Computed values

When the reaction H2O(g) → O(surface) + H2(g) on O adsorbed on clean Pt(111), coverage 30.0 nm⁻² (0.80 nm² surface cell) is calculated with RPBE//r2SCAN+rVV10 (remark: r2SCAN+rVV10 missed its lab check; a rebuilt layer, which a real surface needn't reach; r2SCAN+rVV10's magnetism here may be an artefact), the mean energy of reaction for building up this coverage from zero is 1.88 eV.

When the reaction 1/2 O2(g) → O(surface) on O adsorbed on clean Cu(110), coverage 22.3 nm⁻² (0.72 nm² surface cell) is calculated with RPBE//r2SCAN+rVV10 (remark: r2SCAN+rVV10 missed its lab check; a rebuilt layer, which a real surface needn't reach; r2SCAN+rVV10's magnetism here may be an artefact), the mean energy of reaction for building up this coverage from zero is -0.95 eV and the mean energy of reaction for raising the coverage from 16.7 per nm² to this value is -0.81 eV.

We ran HSE06//r2SCAN+rVV10 on the reaction H(g) → H(surface) on initially bare Ge(100), with buckled dimers (p(2×2)), after adsorbing 3.1 H per nm² (1.28 nm² cell) (remark: r2SCAN+rVV10 missed its lab check on metals) and found that its mean energy of reaction for building up this coverage from zero is -2.87 eV.

We ran rev-vdW-DF2//r2SCAN+rVV10 on the reaction HF(g) → F(surface) + 1/2 H2(g) on F/diamond(100), coverage 15.8 F nm⁻², adsorbed on the clean 2×1 reconstruction with symmetric dimers (1.01 nm² surface cell) (remark: r2SCAN+rVV10 missed its lab check on metals; r2SCAN+rVV10's magnetism here may be an artefact) and found that its mean energy of reaction for building up this coverage from zero is -0.87 eV.

We ran rev-vdW-DF2//r2SCAN+rVV10 on the reaction HF(g) → F(surface) + 1/2 H2(g) on initially bare W(110), after adsorbing 21.2 F per nm² (0.85 nm² cell) (remark: r2SCAN+rVV10 missed its lab check; a rebuilt layer, which a real surface needn't reach) and found that its mean energy of reaction for building up this coverage from zero is -0.92 eV.

We ran HSE06//r2SCAN+rVV10 on the reaction HF(g) → HF(surface, split or whole) on AlN(10-10), with one OH on each top Al and one H on each top N, after adsorbing 2.2 HF per nm² (0.93 nm² surface cell) (remark: not checked against measurements; a rebuilt layer, which a real surface needn't reach; the starting surface has a lower form) and found that its mean energy of reaction for building up this coverage from zero is -1.87 eV and its mean energy of reaction for raising the coverage from 1.1 per nm² to this value is -1.54 eV.

When the reaction OH(surface) + HCl(g) → Cl(surface) + H2O(g) on hydroxylated monoclinic HfO2(001), with 7.6 bridging OH per nm², after replacing 3.8 OH per nm² by Cl (1.05 nm² cell) is calculated with rev-vdW-DF2//r2SCAN+rVV10 (remark: not checked against measurements), the mean energy of reaction for building up this coverage from zero is 0.01 eV and the mean energy of reaction for raising the coverage from 1.9 per nm² to this value is 0.04 eV.

We ran r2SCAN+rVV10 on the reaction F(g) → F(surface) on initially bare Si0.5Ge0.5(100), with buckled dimers (p(2×2)), after adsorbing 6.5 F per nm² (1.23 nm² cell) (remark: this method missed its lab check on metals; a rebuilt layer, which a real surface needn't reach; one random arrangement of the alloy) and found that its mean energy of reaction for building up this coverage from zero is -5.36 eV.

We ran RPBE//r2SCAN+rVV10 on the reaction 1/2 I2(g) → I(surface) on I adsorbed on clean Ag(111), coverage 3.5 nm⁻² (0.86 nm² surface cell) (remark: r2SCAN+rVV10 missed its lab check) and found that its mean energy of reaction for building up this coverage from zero is -1.01 eV and its mean energy of reaction for raising the coverage from 1.2 per nm² to this value is -1.06 eV.

We ran rev-vdW-DF2//r2SCAN+rVV10 on the reaction O(surface) + H2S(g) → S(surface) + H2O(g) on rearranged form of bare β-Ga2O3(010), after replacing 10.2 O per nm² by S (1.37 nm² surface cell) (remark: not checked against measurements; a rebuilt layer, which a real surface needn't reach) and found that its mean energy of reaction for building up this coverage from zero is -0.58 eV and its mean energy of reaction for raising the coverage from 7.3 per nm² to this value is -0.07 eV.

We ran rev-vdW-DF2//r2SCAN+rVV10 on the reaction Cl(g) → Cl(surface) on monolayer MoS2, after adsorbing 2.9 Cl per nm² (1.40 nm² cell) (remark: not checked against measurements; a rebuilt layer, which a real surface needn't reach; this coverage is unstable against its neighbours, or a lower structure was missed) and found that its mean energy of reaction for building up this coverage from zero is -0.88 eV.

When the reaction OH(surface) + HCl(g) → Cl(surface) + H2O(g) on α-quartz SiO2(0001) with 9.7 geminal silanols per nm², after replacing 9.7 OH per nm² by Cl (1.44 nm² cell) is calculated with r2SCAN+rVV10 (remark: not checked against measurements; a rebuilt layer, which a real surface needn't reach), the mean energy of reaction for building up this coverage from zero is 0.56 eV and the mean energy of reaction for raising the coverage from 6.3 per nm² to this value is 0.71 eV.

We ran r2SCAN+rVV10 on the reaction NH3(g) → N(surface) + 3/2 H2(g) on N-covered NiAl(110) at a coverage of 1.1 N atoms/nm², starting from the clean surface (0.92 nm² surface cell) (remark: this method missed its lab check) and found that its mean energy of reaction for building up this coverage from zero is 0.46 eV.

We ran RPBE//r2SCAN+rVV10 on the reaction O(surface) + 2 HCl(g) → 2 Cl(surface) + H2O(g) on clean (101) surface of anatase TiO2 with 5.2 O nm⁻² exchanged for Cl at a ratio of 2 Cl per O (1.16 nm² surface cell) (remark: not checked against measurements) and found that its mean energy of reaction for building up this coverage from zero is 0.13 eV and its mean energy of reaction for raising the coverage from 3.4 per nm² to this value is 0.75 eV.

We ran RPBE//r2SCAN+rVV10 on the reaction O(surface) + Cl2(g) → 2 Cl(surface) + 1/2 O2(g) on initially bare wurtzite ZnO(10-10) after substituting 2 Cl for each of 1.5 O per nm² (1.34 nm² surface cell) (remark: not checked against measurements) and found that its mean energy of reaction for building up this coverage from zero is -1.27 eV.

We ran HSE06//r2SCAN+rVV10 on the reaction OH(surface) + HF(g) → F(surface) + H2O(g) on partially F-substituted Si(100)-(2×1) with one OH and one H per dimer and all OH on the same side of the row, 3.4 OH nm⁻² exchanged for F (1.18 nm² surface cell) (remark: r2SCAN+rVV10 missed its lab check on metals) and found that its mean energy of reaction for building up this coverage from zero is -0.37 eV and its mean energy of reaction for raising the coverage from 2.5 per nm² to this value is -0.38 eV.

We ran RPBE//r2SCAN+rVV10 on the reaction O(surface) + Cl2(g) → 2 Cl(surface) + 1/2 O2(g) on initially bare bixbyite Y2O3(111) surface after replacement of 3.1 O/nm² with Cl (2 Cl per O replaced) (1.94 nm² surface cell) (remark: not checked against measurements; a rebuilt layer, which a real surface needn't reach) and found that its mean energy of reaction for building up this coverage from zero is -1.70 eV.

We ran RPBE//r2SCAN+rVV10 on the reaction N(g) → N(surface) on N adsorbed on clean Al(111), coverage 14.5 nm⁻² (0.83 nm² surface cell) (remark: r2SCAN+rVV10 missed its lab check; a rebuilt layer, which a real surface needn't reach) and found that its mean energy of reaction for building up this coverage from zero is -6.50 eV.

When the reaction H(g) → H(surface) on H-covered InP(110) at a coverage of 4.1 H atoms/nm², starting from the clean surface (1.47 nm² surface cell) is calculated with rev-vdW-DF2//r2SCAN+rVV10 (remark: r2SCAN+rVV10 missed its lab check on metals), the mean energy of reaction for building up this coverage from zero is -2.57 eV.

When the reaction OH(surface) + 1/2 Cl2(g) → Cl(surface) + 1/2 O2(g) + 1/2 H2(g) on rearranged OH-terminated amorphous InGaZnO4 with 1.7 OH/nm² replaced by Cl (1.16 nm² surface cell) is calculated with RPBE//r2SCAN+rVV10 (remark: not checked against measurements; one patch of a glass that a learned potential made), the mean energy of reaction for building up this coverage from zero is 0.69 eV.

When the reaction F(g) → F(surface) on Ru(0001)-(2×2)-O (0.25 ML, hcp sites) after adsorption of 23.8 F/nm² (1.01 nm² surface cell) is calculated with rev-vdW-DF2//r2SCAN+rVV10 (remark: r2SCAN+rVV10 missed its lab check; a rebuilt layer, which a real surface needn't reach), the mean energy of reaction for building up this coverage from zero is -3.52 eV.

When the reaction 1/2 H2(g) → H(surface) on initially bare CoSi2(111), ending in a Si-Co-Si trilayer, after adsorbing 12.8 H per nm² (1.10 nm² surface cell) is calculated with RPBE//r2SCAN+rVV10 (remark: not checked against measurements), the mean energy of reaction for building up this coverage from zero is -0.20 eV and the mean energy of reaction for raising the coverage from 8.2 per nm² to this value is -0.06 eV.

We ran RPBE//r2SCAN+rVV10 on the reaction O(surface) + 2 HF(g) → 2 F(surface) + H2O(g) on reorganized amorphous Al2O3 surface with F after removal of 3.6 O/nm² and addition of 2 F in place of each (1.11 nm² surface cell) (remark: not checked against measurements; a rebuilt layer, which a real surface needn't reach; one patch of a glass that a learned potential made) and found that its mean energy of reaction for building up this coverage from zero is -1.18 eV and its mean energy of reaction for raising the coverage from 2.7 per nm² to this value is -1.20 eV.

We ran HSE06//r2SCAN+rVV10 on the reaction OH(surface) + HBr(g) → Br(surface) + H2O(g) on hydroxylated bixbyite In2O3(111), with 3.4 bridging OH per nm², after replacing 1.1 OH per nm² by Br (1.78 nm² cell) (remark: not checked against measurements) and found that its mean energy of reaction for building up this coverage from zero is -1.24 eV and its mean energy of reaction for raising the coverage from 0.6 per nm² to this value is -1.23 eV.

We ran RPBE//r2SCAN+rVV10 on the reaction HCl(g) → HCl(surface, split or whole) on hydroxylated rutile SnO2(110), with 4.7 terminal OH and 4.7 bridging OH per nm², after adsorbing 6.2 HCl per nm² (1.29 nm² surface cell) (remark: not checked against measurements; sensitive to the slab's thickness) and found that its mean energy of reaction for building up this coverage from zero is -0.45 eV and its mean energy of reaction for raising the coverage from 4.7 per nm² to this value is -0.03 eV.

When the reaction 1/2 O2(g) → O(surface) on 4H-SiC(0001), with one H on each top Si atom, after adsorbing 1.0 O per nm² (0.98 nm² surface cell) is calculated with HSE06//r2SCAN+rVV10 (remark: r2SCAN+rVV10 missed its lab check on metals; on the hexagonally stacked one of this polytype's two terraces), the mean energy of reaction for building up this coverage from zero is -3.33 eV.

We ran RPBE//r2SCAN+rVV10 on the reaction 1/2 S2(g) → S(surface) on S adsorbed on clean Ni(100), coverage 4.2 nm⁻² (0.96 nm² surface cell) (remark: r2SCAN+rVV10 missed its lab check; its electronic state is in doubt) and found that its mean energy of reaction for building up this coverage from zero is -2.97 eV and its mean energy of reaction for raising the coverage from 1.0 per nm² to this value is -2.94 eV.

When the reaction HCl(g) → HCl(surface, split or whole) on GaN(0001), with OH on three in four of the top Ga atoms and H2O on the rest, after adsorbing 1.9 HCl per nm² (1.05 nm² cell) is calculated with RPBE//r2SCAN+rVV10 (remark: not checked against measurements; a rebuilt layer, which a real surface needn't reach; the polar slab has an unscreened field; the starting surface has a lower form), the mean energy of reaction for building up this coverage from zero is -0.81 eV and the mean energy of reaction for raising the coverage from 1.0 per nm² to this value is -0.86 eV.

When the reaction Cl(g) → Cl(surface) on Cl adsorbed on clean Ir(111), coverage 1.3 nm⁻² (0.76 nm² surface cell) is calculated with rev-vdW-DF2//r2SCAN+rVV10 (remark: r2SCAN+rVV10 missed its lab check), the mean energy of reaction for building up this coverage from zero is -3.20 eV.

When the reaction Br(g) → Br(surface) on initially bare TiN(100), after adsorbing 1.4 Br per nm² (0.71 nm² cell) is calculated with RPBE//r2SCAN+rVV10 (remark: not checked against measurements), the mean energy of reaction for building up this coverage from zero is -3.04 eV.